Computed values

Calculations on the (010) orthorhombic ZnCd2STe2 surface (Imm2) (8.6 Å thick film) with DFT-LDA yield an electron affinity of 4.39 eV.